DFT results

HSE predicts that NbCuAl (No. 74) has an E_f of -0.3 eV/atom.
GGA-PBEsol predicts that GaBSb₂ (No. 160) has an E_f of 0.3 eV/atom.
vdW-DF-cx predicts that Mg₂AgAlTe₄ (No. 121) has an E_f of -0.5 eV/atom.
HSE predicts that Pb4Po3Te (Pm-3m) has an E_f of -0.4 eV/atom.